According to HSE, MgFe2(PO4)2 (space group P1) has a computed band gap of 3.39 eV.
At the r²SCAN level, Y<sub>4</sub>BSe<sub>3</sub> (space group Cmmm) shows an energy of formation of -1.70 eV per atom.
At the r²SCAN + SOC level, FrCuBr<sub>2</sub> (space group P4<sub>2</sub>/m) shows a valence spin splitting of 0.00 meV, a valence spin splitting coefficient α of 0.00 eV Å, a conduction spin splitting of 0.00 meV and a conduction spin splitting coefficient α of 0.00 eV Å.
According to r²SCAN, SrAgAu4 (space group F-43m) has a reflectance (450 nm) of 58 %, a reflectance (550 nm) of 53 %, a reflectance (633 nm) of 66 % and a reflectance (650 nm) of 68 %.
At the HSE level, RbVO<sub>2</sub>(IO<sub>3</sub>)<sub>2</sub> (space group P-1) shows a computed band gap of 4.25 eV.
According to r²SCAN, ZrRhGe<sub>2</sub> (space group Pbam) has a mean interband ε2 from 800 to 2500 nm of 34.
According to r²SCAN, Heusler ScPt<sub>2</sub>In has an energy of formation of -1.01 eV per atom.
At the r²SCAN level, V<sub>2</sub>Rh<sub>6</sub>Pt (space group C2/m) shows a reflectance (450 nm) of 74 %, a reflectance (550 nm) of 75 %, a reflectance (633 nm) of 75 % and a reflectance (650 nm) of 75 %.